{"formula": "a free-standing (-111) film of 6 cation layers cut from monoclinic (P21/c) ZrO2", "case": "with 2 H2O taken up on each face, doped with 1 Sr for Zr and 1 O vacancy per 44 Å² cell, dopants in the second cation layer", "xc": "one-shot HSE06 on r2SCAN+rVV10 orbitals and geometries", "remark": "not checked against measurements", "solution energy with chemical potentials set by B1 SrO and m-ZrO2 [eV per Sr]": 1.223}